| Formula | Symmetry | Case | Theory | Remark | Result |
|---|---|---|---|---|---|
| amorphous InGaZnO4 (cooled at 270 K/ps) | - | O atom (bonded to 1 In, 1 Ga and 1 Zn; 2.91 Å from the defect) at an O vacancy holding one H (charge -1; as H on metal; the missing O was bonded to 2 In and 1 Ga; nearest metals Ga at 1.6 Å, In at 2.1 Å, In at 2.7 Å, Ga at 3.5 Å and Ga at 3.6 Å) | r2SCAN | such values missed their lab check; a learned potential made the glass; it may ionize in a larger cell; metals trap two of the electrons, and in HSE06 such forms are almost never as stable as charge +1 | ¹⁷O C_Q 4.96 MHz; quadrupole asymmetry parameter η 0.60 |
| amorphous SiO₂ with 4.1 Si-CH₃ groups/nm² | - | reaction RuO4 → RuO4* (with its Ru=O added across a bond of the surface's Si, which opens), 10 Pa gas pressure, 1.45 nm² cell | transition-state theory on r2SCAN+rVV10 | this method missed its lab check on sticking probabilities; a lower, reacted state exists; may include the release of crowding strain; one patch of a glass that a learned potential made; the product can fall back, so it assumes a further step that takes 1 s; the slab may have a lower form; with estimated vibrations | log10 of net reaction events per site per second at 150 °C, disregarding competing reactions -18.7; log10 of net reaction events per site per second at 250 °C, disregarding competing reactions -17.5; log10 of net reaction events per site per second at 350 °C, disregarding competing reactions -16.7; log10 of net reaction events per site per second at 450 °C, disregarding competing reactions -16.1 |
| aqueous-phase [La(OH)₃(H₂O)₄] | - | roughly pentagonal bipyramidal, singlet | ωB97M-V/SMD//B3LYP-D4 with no outer waters | - | lowest La–OH Wiberg bond index 0.31; largest La–hydroxide Wiberg bond order 0.66; La–O_w Wiberg bond index (min) 0.14; maximum La–OH₂ Wiberg bond index 0.22 |
| monoclinic (P21/c) ZrO2 with La on 6.25% of the cation sites, Ge on 3.12% of the cation sites and compensating vacancies on 1.56% of the O sites | - | stress-free, one quasi-random Zr29La2GeO63 cell | r2SCAN+rVV10 | - | effective coordination number (ECN) of O 3.2; d_mean(O), bond length 2.131 Å |
| gas-phase reaction SnCl3(NHtBu) → SnCl3 + NHtBu | - | - | a collision-limit estimate on r2SCAN-D4//PBE0-D3(BJ) | not checked against measurements | log10 of an upper bound on the high-pressure rate constant in s⁻¹ at 200 °C -8.0; log10 of an upper bound on the high-pressure rate constant in s⁻¹ at 300 °C -3.1; log10 of an upper bound on the high-pressure rate constant in s⁻¹ at 400 °C 0.4 |
| the aqueous cleavage of the Si-N bond of SiF3-NHSiH3 (a cluster model of silicon nitride) by NH3 | - | 3 further explicit waters, etchant at 1 mol/L, associative path | PBE0-D3(BJ)/SMD//B3LYP-D4 | this method missed its lab check; the change with temperature is unreliable; ωB97M-V's Si-N barriers are far below those from measured etch rates | log10(k_Eyring/s⁻¹) per bond at 80 °C with 1 mol/L etchant 4.8 |
| 2×1 reconstruction of the clean Si(001) surface | - | reaction Si3H8(g) → SiH(SiH3)2* + H* (dissociative adsorption; SiH(SiH3)2 goes to the Ge atom and H to the Si atom) at neighbouring atoms of two dimers in one row (bare Si and bare Ge), cell cross-section 2.36 nm² parallel to the surface | r2SCAN+rVV10 | not checked against measurements; a state with two lone dangling bonds may have a lower, spin-polarized form | reaction energy from separated reactants to product -2.15 eV |
| first transition state in the aqueous cleavage of the Si-Si bond of Si(SiH3)2(OH)-SiH3 (a cluster model of silicon) by OH⁻ | - | 3 further explicit waters, etchant at 1 mol/L, associative path; at this point: Si-O forms and H transfer | ωB97M-V/SMD//B3LYP-D4 | - | WBI(Si–Si_leaving) 0.96; IAO atomic charge at the Si centre 0.52 e; IAO-derived partial atomic charge on the Si being displaced 0.37 e; Wiberg bond order of the Si–O bond being formed 0.09 |
| AlCl3 adsorbed on bare β-Si3N4(0001) | - | coverage 0.67 per nm², intact | r2SCAN+rVV10 | the surface is metastable, as it has a lower form; at best metastable, as a reacted form is lower in r2SCAN+rVV10 | distortion energy of the surface on adsorption 0.76 eV; adsorbate preparation energy 1.24 eV; interaction energy between the deformed adsorbate and the deformed surface -6.21 eV; nonlocal correlation contribution to the adsorption energy (dispersion) -0.40 eV; ΔZPVE upon adsorption 0.05 eV; maximum adsorbate vibrational wavenumber (harmonic approximation) 902 cm⁻¹ |
| Ge(110) surface with all other sites capped by H | - | band of the Ge-H stretch of GeH bonded to three Ge (one mode per cell) at the reacting site before the step PH3(g) → PH2* + H* (at two bonded surface atoms (bare Ge and bare Ge)), cell covering 1.4 square nanometres | rev-vdW-DF2 | - | harmonic vibrational frequency 1924 cm⁻¹ |
| bare Cu2O(111) | - | ordered monolayer of the thiol C12H26S (R-SH → RS* + H*, R = dodecyl, H* on a surface anion), 3.23 molecules per nm², 1 per cell | optB88-vdW on rev-vdW-DF2 geometries | not checked against measurements; a non-stoichiometric surface may be more stable; includes a rearrangement of the surface | reaction energy per molecule relative to the uncoated surface and gas-phase molecules (negative = favorable) -3.00 eV |
| [GeF₅(H₂O)]- in aqueous media | - | octahedral coordination, spin singlet | ωB97M-V/SMD//B3LYP-D4 with no outer waters | - | smallest WBI between Ge and a bonded F atom 0.53; maximum Ge–F Wiberg bond index 0.55; Ge–O(water) Wiberg bond order 0.34 |
| gaseous Al(CH3)3 | - | 10 Pa in 100 Pa of N2 | unimolecular rate theory on ωB97M(2)//PBE0-D3(BJ) | the same calculation in ωB97M-V missed its lab check on main-group rates | log10(k_max / s⁻¹) for total one-step unimolecular decomposition at 100 °C, with k_max an upper bound -31.6; log10(k_max / s⁻¹) for total one-step unimolecular decomposition at 200 °C, with k_max an upper bound -21.1; log10(k_max / s⁻¹) for total one-step unimolecular decomposition at 300 °C, with k_max an upper bound -14.3; log10(k_max / s⁻¹) for total one-step unimolecular decomposition at 400 °C, with k_max an upper bound -9.6; lower bound on decomposition temperature T_dec, defined by a total one-step unimolecular rate of 0.01 s⁻¹ 660 °C |
| CHNH(ads) → CNH(ads) + H(ads) on tetragonal MoSi₂(110) (Mo/Si termination) | - | - | r2SCAN+rVV10//rev-vdW-DF2 | the same calculation in rev-vdW-DF2 missed its lab check; a much lower path may exist | E_a from the adsorbed reactant 1.75 eV |
| wurtzite AlN with a La cation site fraction of 8.33% and every dopant column along c fully occupied | - | no applied stress or strain, modeled with an Al₄₄La₄N₄₈ cell | PBEsol | - | √(C_33^D/ρ) 9.99 km s⁻¹ |
| RhGa₃ | Cmcm | structure optimized with r2SCAN, axes chosen so that b > c > a | r2SCAN + spin-orbit coupling + Boltzmann transport with a constant mean free path | not checked against measurements | orbital magnetoresistance with the field perpendicular to the current (three-axis average, field × mean free path = 100 T nm) 1.7 %; orbital magnetoresistance with the field perpendicular to the current (three-axis average, field × mean free path = 1000 T nm) 46 %; longitudinal orbital magnetoresistance Δρ/ρ at Bℓ = 100 T nm, averaged over three axes 0.58 %; longitudinal orbital magnetoresistance Δρ/ρ at Bℓ = 1000 T nm, averaged over three axes 15 % |